Computed values

Ag2AlBS4 [I-4]
functional: r2SCAN
average linear thermal expansion coefficient at room temperature: 7.8 ppm/°C
direction-averaged linear thermal expansivity at room temperature from a full quasi-harmonic calculation: 8.1 ppm/°C
Gruneisen constant at room temperature: 1.01
thermal pressure coefficient at room temperature: 1.9 MPa/K
zero-point volume expansion: 0.62 % of volume
V(300 K): 18.84 Å^3/atom

TlErP2Se6 [P21]
functional: r2SCAN+rVV10 and r2SCAN
remark: signs depend on the cell's orientation
e34: -0.08 C/m2
e36: -0.04 C/m2

SrBiFeTiO6 [R3], at 300 K
functional: r2SCAN+U
phononic part of the thermal conductivity for heat flow along the crystallographic a axis: 2.8 W/m-K
lattice thermal conductivity along [010]: 2.8 W/m-K
κ_L,c: 2.9 W/m-K

K3ReClF6 [P4/mbm]
functional: r2SCAN
remark: has imaginary modes
maximum imaginary frequency in the phonon spectrum (given as negative): -48 1/cm
phonon cut-off frequency ν_max: 609 1/cm

Magnéli phase V6O11
functional: r2SCAN+U and HSE06
ε_∞: 6.82
ionic permittivity: 18.7
optical refractive index: 2.61
birefringence: 0.303
below-gap reflectance: 0.199
electronic polarizability: 27.1 Å³ per formula unit

teepleite (Na2[B(OH)4]Cl)
functional: r2SCAN
rms displacement of O along c at 298 K: 0.109 Å
rms thermal displacement of O atoms normal to the c axis at 298 K: 0.121 Å
rms displacement of Cl along c at 298 K: 0.124 Å
rms thermal displacement of Cl atoms normal to the c axis at 298 K: 0.114 Å

α-zinc diphosphide [P43212], for T = 300 K
functional: r2SCAN
cubic anharmonic force as a percentage of the harmonic force at classical thermal displacements: 16
100 × τ_4ph⁻¹/τ_total⁻¹ for heat-carrying modes: 6
percentage contribution of tunneling to thermal conductivity: 1

K2TiS3 [C2/c], electron transport
functional: r2SCAN + spin-orbit coupling
Seebeck coefficient at room temperature and a carrier concentration of 1e+18 cm⁻³: -636 μV/K
Seebeck coefficient at room temperature and a carrier concentration of 1e+19 cm⁻³: -439 μV/K
Seebeck coefficient at room temperature and a carrier concentration of 1e+20 cm⁻³: -248 μV/K
Seebeck coefficient at room temperature and a carrier concentration of 1e+21 cm⁻³: -60 μV/K